Calculated properties

- the gas-phase ligand exchange Ti(N(CH3)2)2Cl2 + Al(CH3)3 → Ti(N(CH3)2)(CH3)Cl2 + Al(N(CH3)2)(CH3)2: ωB97M-V//ωB97X-D3(BJ) (remark: not checked against measurements; the saddle lies below the separated products) Δ‡H at 298 K (singlet PES, referenced to separated reactants) -3.1 kJ/mol
- gas-phase abstraction Co(Me-amd)2 + H → Co(CH3NC(CH3)NCH2)(Me-amd) + H2, Me-amd: N,N'-dimethylacetamidinate: r2SCAN-D4//ωB97X-D3(BJ) (remark: the same calculation in ωB97M-V missed its lab check on activation energies; spin-contaminated; part of the path wasn't followed, so the barrier may be higher) enthalpy barrier at 298 K with respect to the free reactants on the triplet potential energy surface -79.1 kJ/mol
- the gas-phase ligand exchange Al(CH3)2Cl + SiCl(CH3)3 → Al(CH3)Cl2 + Si(CH3)4: PW6B95-D3(BJ)//ωB97X-D3(BJ) (remark: not checked against measurements) Δ‡H at 298 K (singlet PES, referenced to separated reactants) 72.6 kJ/mol
- metathesis reaction Sn(CH₃)₃Cl + Al(CH₃)₃ → Sn(CH₃)₄ + Al(CH₃)₂Cl in the gas phase: ωB97M-V//ωB97X-D3(BJ) (remark: not checked against measurements) Δ‡H at 298 K (singlet PES, referenced to separated reactants) 9.9 kJ/mol